Computed values

crystal	space group	method	remark	lowest optical phonon at the zone centre (negative if imaginary) [cm⁻¹]
Y₃ScIn₄O₁₂	Pm, no. 6	MACE-MPA-0 (machine-learned potential)	-	-79.39
Li3BiS4	I4/mmm	PET-MAD-S 1.6 (machine-learned potential)	-	-45.66
SrLi₆Zn₄	P-6m2, no. 187	MACE-MPA-0 (machine-learned potential)	-	-31.02
MnFe₄Co₂Ni	I4/mmm, no. 139	r2SCAN	-	157.1
AuAlSnSe4	I-4	PET-MAD-S 1.6 (machine-learned potential)	-	14.60
MgCd₂ZnSe₄	P1, no. 1	PET-OMAD-S+D3(BJ) (machine-learned potential)	-	32.94
InB₂NSb₂	P3m1, no. 156	LDA	-	65.87
PbBi2O4	C2/m	PBEsol	-	-42.87
WSi₄C₅	R3m, no. 160	GFN1-xTB (tight binding)	-	72.92
CoNi₄Al₅	P3m1, no. 156	EAM (force field)	doubtful: it relaxed to a cell whose proportions differ from the given one's by over 8%	31.33
CaNb₂Se₆	C2/m, no. 12	PBEsol	-	26.57
IrRhZnGa	F-43m, no. 216	LDA	-	168.7
Ti3Fe2Pt	P4/mmm	PET-OMat-S (machine-learned potential)	-	58.81
Sc4CuZnGa2	R-3m	PET-OMat-S (machine-learned potential)	-	67.59
Sc4AsSe3	I4/mmm	HSE06	-	88.56
Na2ScSbSe4	P2/m	PET-OMat-S (machine-learned potential)	-	64.97
LaHg₂Al	Fm-3m, no. 225	PBEsol	-	76.54
Fe6Co	R-3m	PBEsol	-	190.8
PoCl₂	Fm-3m, no. 225	PET-MAD-S 1.6 (machine-learned potential)	-	-132.5
Pt₂Al	P6₃/mmc, no. 194	PBEsol	-	76.86
CaZnAs	C2/m, no. 12	PBEsol	-	103.6
FeNi₃Ag	Cmcm, no. 63	PET-OMat-S (machine-learned potential)	-	98.93
K₂PbCd₂Te₄	C2/m, no. 12	MACE-MPA-0+D3(BJ) (machine-learned potential)	-	27.96
Sc₃Pt₄Zn₂	C2/m, no. 12	PBEsol	-	47.59